Computed values

| formula | symmetry | case | theory | remark | surface energy γ [J/m^2] |
|---|---|---|---|---|---|
| (100) H4K2Mg surface | I4/mmm | thickness t = 10.0 Å | HSE12s | doubtful: it includes the strain energy of another functional's geometry | 0.4 |
| (11-20) TaTiW surface | P3m1 | thickness t = 9.0 Å | vdW-DF | doubtful: it includes the strain energy of another functional's geometry | 2.3 |